Computed values

Task: estimate the ωB97M-V//ωB97X-D3(BJ) result for gaseous BeF (name: beryllium monofluoride).
Answer: Be 2s contribution to the orbital occupied by the extra electron at the optimized anion geometry 79 %, excess-electron orbital weight outside the occupied free-atom shells (relaxed anion) 17 % and RMS orbital radius of the additional electron in the relaxed negative ion 2.1 Å

Q: What does ωB97M-V//ωB97X-D3(BJ) give for gaseous BeCl (name: beryllium monochloride)?
A: The Be 2s contribution to the orbital occupied by the extra electron at the optimized anion geometry is 77 %, the Cl 3p contribution to the orbital occupied by the extra electron at the optimized anion geometry is 7 %, the excess-electron orbital weight outside the occupied free-atom shells (relaxed anion) is 14 % and the RMS orbital radius of the additional electron in the relaxed negative ion is 2.1 Å.